Relaxed structures from a DFT study of gaseous NbCl5(thf); name: pentachloro(tetrahydrofuran)niobium

They can include metastable forms and fragments. An ion may have rearranged or come apart. Learned potentials proposed many of the starting structures.

The neutral form of NbCl5(thf) (4 C, 5 Cl, 8 H, 1 Nb and 1 O atoms, singlet), relaxed in ωB97X-D3(BJ):
19
pbc="F F F"
Nb 0.925 -0.376 2.271
Cl 2.95 0.091 1.238
Cl -1.296 -0.756 2.828
Cl 0.572 1.901 2.521
Cl 1.098 -2.575 1.56
Cl 1.766 -0.718 4.325
C -0.087 0.058 -2.128
C -1.4 0.542 -1.511
C -0.974 0.911 -0.1
O 0.091 -0.035 0.218
C 0.532 -0.731 -0.987
H 0.553 0.913 -2.398
H -0.227 -0.564 -3.024
H -2.142 -0.273 -1.489
H -1.844 1.398 -2.039
H -1.754 0.8 0.663
H -0.544 1.922 -0.039
H 1.629 -0.747 -0.977
H 0.151 -1.761 -0.93

The cation of NbCl5(thf) (4 C, 5 Cl, 8 H, 1 Nb and 1 O atoms, charge +1, doublet), relaxed in ωB97X-D3(BJ):
19
pbc="F F F"
Nb 0.805 -0.47 2.261
Cl 2.809 0.521 1.243
Cl -1.303 -0.454 2.988
Cl 0.988 1.969 2.246
Cl 1.288 -2.534 1.565
Cl 1.779 -0.623 4.249
C -0.063 0.037 -2.094
C -1.415 0.471 -1.527
C -1.072 0.808 -0.089
O -0.006 -0.155 0.27
C 0.519 -0.789 -0.964
H 0.574 0.91 -2.304
H -0.149 -0.554 -3.016
H -2.144 -0.352 -1.57
H -1.845 1.338 -2.048
H -1.89 0.666 0.628
H -0.645 1.814 0.021
H 1.614 -0.776 -0.902
H 0.155 -1.826 -0.957

The anion of NbCl5(thf) (4 C, 5 Cl, 8 H, 1 Nb and 1 O atoms, charge -1, doublet), relaxed in ωB97X-D3(BJ):
19
pbc="F F F"
Nb 0.893 -0.367 2.252
Cl 1.67 -2.502 1.446
Cl 0.009 1.811 2.789
Cl 2.828 0.698 1.346
Cl -1.241 -1.359 2.651
Cl 1.755 -0.704 4.403
C -0.021 0.209 -2.129
C -1.426 0.405 -1.55
C -1.13 0.708 -0.087
O 0.073 -0.04 0.202
C 0.683 -0.543 -1.008
H 0.463 1.185 -2.3
H -0.01 -0.354 -3.075
H -2.011 -0.525 -1.641
H -1.991 1.217 -2.033
H -1.901 0.375 0.62
H -0.915 1.772 0.094
H 1.763 -0.359 -0.933
H 0.508 -1.629 -1.047

The neutral form of NbCl4(thf) (4 C, 4 Cl, 8 H, 1 Nb and 1 O atoms, doublet), relaxed in ωB97X-D3(BJ):
18
pbc="F F F"
Nb -2.18 0.873 0.995
Cl -3.367 -0.313 -0.568
Cl -3.976 1.504 2.287
Cl -1.067 -0.137 2.738
Cl -1.634 2.967 0.232
C 1.258 -1.181 -1.08
C 1.952 -0.165 -0.17
C 0.894 0.918 -0.013
O -0.381 0.221 -0.144
C -0.166 -1.16 -0.549
H 1.701 -2.186 -1.028
H 1.281 -0.847 -2.129
H 2.886 0.233 -0.592
H 2.18 -0.619 0.807
H 0.913 1.418 0.965
H 0.931 1.678 -0.807
H -0.286 -1.796 0.343
H -0.939 -1.409 -1.285

The cation of NbCl4(thf) (4 C, 4 Cl, 8 H, 1 Nb and 1 O atoms, charge +1, singlet), relaxed in ωB97X-D3(BJ):
18
pbc="F F F"
Nb -2.161 0.87 1.003
Cl -3.301 -0.482 -0.342
Cl -3.908 1.532 2.206
Cl -1.065 -0.017 2.737
Cl -1.604 2.897 0.277
C 1.254 -1.15 -1.106
C 1.931 -0.17 -0.147
C 0.887 0.92 0.007
O -0.411 0.216 -0.12
C -0.181 -1.16 -0.615
H 1.694 -2.157 -1.077
H 1.303 -0.785 -2.143
H 2.876 0.234 -0.535
H 2.134 -0.648 0.824
H 0.905 1.424 0.983
H 0.912 1.668 -0.799
H -0.336 -1.841 0.237
H -0.93 -1.352 -1.392

The anion of NbCl4(thf) (4 C, 4 Cl, 8 H, 1 Nb and 1 O atoms, charge -1, triplet), relaxed in ωB97X-D3(BJ):
18
pbc="F F F"
Nb -2.156 0.923 1.093
Cl -3.442 -0.461 -0.377
Cl -3.91 1.526 2.618
Cl -0.685 -0.162 2.664
Cl -1.535 3.118 0.365
C 1.235 -1.241 -1.047
C 1.894 -0.219 -0.117
C 0.892 0.93 -0.143
O -0.396 0.312 -0.353
C -0.237 -1.082 -0.687
H 1.591 -2.271 -0.89
H 1.409 -0.973 -2.103
H 2.898 0.094 -0.443
H 1.962 -0.625 0.905
H 0.854 1.5 0.793
H 1.07 1.629 -0.977
H -0.506 -1.682 0.198
H -0.938 -1.314 -1.499
